Calculated properties

r²SCAN+rVV10 gives PbPtF8 (P-1) a magnetization M of 0.00 μ_B/atom. r2SCAN meta-GGA gives MgInCl₃ (R3m) a magnetization M of 0.00 μ_B/atom. r2SCAN meta-GGA gives NaB₂P₂ (P3̄m1) a magnetization M of 0.00 μ_B/atom. DFT-LDA gives Sc₂Os₆C (Fm3̄m) a magnetization M of 0.00 μ_B/atom. GGA-PBEsol gives La₂Cu₂Cd (P4/mbm) a magnetization M of 0.00 μ_B/atom. GGA-PBE gives Ba₃Au (R3̄m) a magnetization M of 0.00 μ_B/atom. r²SCAN+D4 predicts that W2O3Cl6 (Cmm2) has a magnetization M of 0.00 μ_B/atom. r²SCAN+rVV10 gives Li₂C₆I (R3m) a magnetization M of 0.00 μ_B/atom. r²SCAN+rVV10 gives Lu₂CdIn₄Sn (I4/mmm) a magnetization M of 0.00 μ_B/atom. r²SCAN+rVV10 predicts that RaSrSb (P4/nmm) has a magnetization M of 0.00 μ_B/atom. r2SCAN meta-GGA gives MgTaO(PO₄)F₂ (Cmce) a magnetization M of 0.00 μ_B/atom. r2SCAN meta-GGA predicts that B11 TiAg (P4/nmm) has a magnetization M of 0.00 μ_B/atom. r²SCAN+rVV10 predicts that LiCoTi₂O₆ (R3) has a magnetization M of 0.00 μ_B/atom. HSE06 hybrid DFT gives CuMgGaTe₃ (C222₁) a magnetization M of 0.00 μ_B/atom. r2SCAN meta-GGA gives VGaAl₂ (P4/nmm) a magnetization M of 0.00 μ_B/atom. GGA-PBEsol gives PtB (P-3m1) a magnetization M of 0.00 μ_B/atom. r2SCAN meta-GGA gives NaPd (Pm-3m) a magnetization M of 0.00 μ_B/atom. r2SCAN meta-GGA gives La₂Zn₁₇ (R3̄m) a magnetization M of 0.00 μ_B/atom. r²SCAN+rVV10 predicts that Si₄O₇F₂ (P1) has a magnetization M of 0.00 μ_B/atom. GGA-PBEsol gives LaPt₂CdIn (I4̄m2) a magnetization M of 0.00 μ_B/atom. HSE06+D3 gives vacancy-ordered double perovskite cesium hexabromopalladate(IV) a magnetization M of 0.00 μ_B/atom. r²SCAN+rVV10 gives NaScSe₂ (P3m1) a magnetization M of 0.00 μ_B/atom. r2SCAN meta-GGA predicts that LuBi₂ReO₈ (Cm) has a magnetization M of 0.00 μ_B/atom. r²SCAN+U predicts that Ca₂NiFeO₆ (R3̄) has a magnetization M of 0.40 μ_B/atom.